polar orthorhombic (Pca21) ZrO2 with Sn on 6.25% of the cation sites, (111) film at -2% biaxial strain, one quasi-random Zr30Sn2O64 cell, uniform polarization reversal with the polar and spacer layers swapping roles | HSE06 on r²SCAN+rVV10 geometries (remark: not checked against measurements) | ΔEsw (switching barrier): 26.5 meV per formula unit
InAl3As4 (P-43m), Se on As's site, an ordered alloy | DD-RSH-CAM (remark: this method missed its lab check) | most positive thermodynamically stable charge state: 1 e | lowest stable net charge: 0.00 e
the reaction MoOCl4* → MoCl4* + O* on Si-terminated tetragonal MoSi2(112) precovered with 6.5 CH3 per nm², 1.24 nm² cell | harmonic transition-state theory on r²SCAN+rVV10//rev-vdW-DF2 (remark: the same calculation in rev-vdW-DF2 missed its lab check on clean surfaces' barriers; the layer has a lower arrangement that the search missed; the saddle has no imaginary mode on a rigid slab; the surface itself rearranges; the layer rearranges into a higher form than its reference, and a lower one may exist; may include a further rebuilding of the surface; any barrier to entering the layer is left out; may be too fast, as any rise to the separated fragments isn't counted) | log10 of the reactive uptake coefficient at 300 °C, excluding site blocking by the layer: -3.0
a-InGaZnO (In:Ga:Zn = 1:2:1), O atom (bonded to 1 In, 1 Ga and 1 Zn; 3.26 Å from the defect) at interstitial H (charge -1; as H on metal; nearest metals Zn at 1.6 Å, Zn at 1.8 Å, Zn at 2.9 Å, In at 3.3 Å and Ga at 3.5 Å) | LAK on r²SCAN geometries (remark: such values missed their lab check; a learned potential made the glass; usually not the lowest form at this charge; includes a lasting rearrangement of the glass) | ¹⁷O quadrupole coupling C_Q (eQV_zz/h): 3.91 MHz